Calculated properties

the aqueous conversion of [Bi(SO4)2(H2O)6]⁻ (distorted dodecahedral, singlet, ligand bound by 2 sulfuryl O) to [Bi(SO4)2(H2O)4]⁻ (pentagonal bipyramidal, singlet, ligand bound by 3 sulfuryl O) (balanced by liquid water; ligand, in any protonation state: sulfate) was studied in LC-ωPBE-D3(BJ)/SMD//B3LYP-D4 with no outer waters (remark: not checked against measurements), where its standard Gibbs free energy change at 25 °C equals -2.3 kJ/mol.
Within LC-ωPBE-D3(BJ)/SMD//B3LYP-D4 with no outer waters, the aqueous conversion of [VO(C4H4O6)(OH)(H2O)2] (distorted octahedral, singlet, ligand bound by 1 alcohol O and 1 carboxyl O, protonated at alcohol O and carboxyl O) to [VO(C4H5O6)(OH)2] (tetrahedral, singlet, ligand bound by 1 alcohol O, protonated at alcohol O and carboxyl O ×2) (balanced by liquid water; ligand, in any protonation state: L-tartrate) (remark: not checked against measurements) is found to have a standard Gibbs free energy change at 25 °C of -10.6 kJ/mol.
the aqueous conversion of [Cu(NO3)3(H2O)3]⁻ (octahedral, doublet, ligand bound by 3 O) to [Cu(NO3)3(H2O)2]⁻ (square pyramidal, doublet, ligand bound by 3 O) (balanced by liquid water; ligand, in any protonation state: nitrate) was studied in ωB97M-V/SMD//B3LYP-D4 with 12 explicit outer waters and a learned potential's vibrations (remark: not checked against measurements; unsure by about 10 kJ/mol), where its standard Gibbs free energy change at 25 °C equals 20.0 kJ/mol.
the aqueous conversion of [Ge(C7H4O3)(OH)4]²⁻ (octahedral, singlet, ligand bound by 1 carboxyl O and 1 phenolic O) to [Ge(C7H4O3)(OH)4]²⁻ (trigonal bipyramidal, singlet, ligand bound by 1 phenolic O) (ligand, in any protonation state: salicylate) was studied in PBE0-D3(BJ)/SMD//B3LYP-D4 with no outer waters (remark: not checked against measurements), where its standard Gibbs free energy change at 25 °C equals 8.3 kJ/mol.